First-principles data

Task: estimate the SOGGA result for a (110) slab of MnP-type palladium monogermanide (Pnma, No. 62) (9.1 Å film).
Answer: N(E) within ~0.2 eV of E_F 0.351 states/eV per atom